Computed values

We ran transition-state theory on r²SCAN+rVV10 on the reaction Ru(dmpd)* + H2 → RuH* + Hdmpd on amorphous SiO2 with 4.1 OH per nm², carrying the product of O-H* + Ru(dmpd)2 → O-Ru(dmpd)* + Hdmpd (1.45 nm² cell, gas at 10 Pa) (remark: not checked against measurements; a spin crossing wasn't calculated; one patch of a glass that a learned potential made; the precursor's own reaction is doubtful; the product can fall back, so it assumes a further step that takes 1 s; the slab has a lower form) and found that its log10(net TOF / s⁻¹) at 150 °C, without competing reactions is -7.2, its log10(net TOF / s⁻¹) at 250 °C, without competing reactions is -7.8, its log10(net TOF / s⁻¹) at 350 °C, without competing reactions is -8.3 and its log10(net TOF / s⁻¹) at 450 °C, without competing reactions is -7.5.
We ran transition-state theory on rev-vdW-DF2//r²SCAN+rVV10 on the reaction [C6H6N]* + AlMe2(OiPr) → Me* + [C6H6N]AlMe(OiPr) (AlMe2(OiPr) = isopropoxodimethylaluminium) at a full inhibitor layer of aniline (bound by aniline + OH* → C6H6N* + H2O; 4.5 per nm²) on a-Al2O3 (7.2 OH/nm²) (1.11 nm² cell, gas at 10 Pa) (remark: not checked against measurements; a higher saddle may lie on the way; an unconfirmed saddle; one patch of a glass that a learned potential made; the slab has a lower form; with estimated vibrations) and found that its log10(net TOF / s⁻¹) at 150 °C, without competing reactions is -36.1, its log10(net TOF / s⁻¹) at 250 °C, without competing reactions is -30.2 and its log10(net TOF / s⁻¹) at 350 °C, without competing reactions is -26.1.
When the reaction [CH3S]* + HfCp(NMe2)3 → NMe2* + [CH3S]Hf(C5H5)(NMe2)2 (HfCp(NMe2)3 = (cyclopentadienyl)tris(dimethylamido)hafnium) at a full inhibitor layer of methanethiol (bound by MeSH → CH3S* + ½ H2; 6.3 per nm²), less one molecule per cell, on bare Ru(0001) (1.57 nm² cell, gas at 10 Pa) is calculated with transition-state theory on r²SCAN+rVV10 (remark: not checked against measurements; an unconfirmed saddle; the separated products may be too high; with estimated vibrations), the log10(net TOF / s⁻¹) at 150 °C, without competing reactions is -22.4, the log10(net TOF / s⁻¹) at 250 °C, without competing reactions is -19.4 and the log10(net TOF / s⁻¹) at 350 °C, without competing reactions is -17.4.
When the reaction [C5H7O2]* + MoO2Cl2 → Cl* + [C5H7O2]MoO2Cl* at a full inhibitor layer of acetylacetone (enol) (bound by Hacac → C5H7O2* + ½ H2; 2.7 per nm²) on clean W(110) surface (1.48 nm² cell, gas at 10 Pa) is calculated with transition-state theory on optB88-vdW//r²SCAN+rVV10 (remark: not checked against measurements; an unconfirmed saddle; the product can fall back, so it assumes a further step that takes 1 s; the top may be a constrained point on the way into the layer; with estimated vibrations), the log10(net TOF / s⁻¹) at 250 °C, without competing reactions is -13.5, the log10(net TOF / s⁻¹) at 400 °C, without competing reactions is -13.7 and the log10(net TOF / s⁻¹) at 550 °C, without competing reactions is -13.7.
We ran transition-state theory on r²SCAN+rVV10 on the reaction [C6H5S]* + HfCl4 → Cl* + [C6H5S]HfCl3 at a full inhibitor layer of benzenethiol (bound by PhSH + OH* → C6H5S* + H2O; 4.2 per nm²) on a-HfO2 (6.7 OH/nm²) (1.19 nm² cell, gas at 10 Pa) (remark: not checked against measurements; in the adsorbed product the ligand only bridges to the surface; one patch of a glass that a learned potential made; other bonds change too; with estimated vibrations) and found that its log10(net TOF / s⁻¹) at 150 °C, without competing reactions is -3.8, its log10(net TOF / s⁻¹) at 250 °C, without competing reactions is -3.3 and its log10(net TOF / s⁻¹) at 350 °C, without competing reactions is -3.0.
When the reaction Ru(tmm)(CO)3 → Ru(tmm)(CO)2* + CO (Ru(tmm)(CO)3 = tricarbonyl(trimethylenemethane)ruthenium) at a full inhibitor layer of HCOOH (bound by HCOOH + NH2* → CHO2* + NH3; 4.3 per nm²), less one molecule per cell, on a-Si3N4 with an areal density of 4.3 per nm² for NH2 and 4.3 per nm² for NH (1.16 nm² cell, gas at 10 Pa) is calculated with transition-state theory on optB88-vdW//r²SCAN+rVV10 (remark: not checked against measurements; an unconfirmed saddle; its edge-sharing tetrahedra may be unusually reactive; one patch of a glass that a learned potential made; the separated products may be too high; the slab has a lower form; with estimated vibrations), the log10(net TOF / s⁻¹) at 150 °C, without competing reactions is -10.1, the log10(net TOF / s⁻¹) at 250 °C, without competing reactions is -8.2 and the log10(net TOF / s⁻¹) at 350 °C, without competing reactions is -6.9.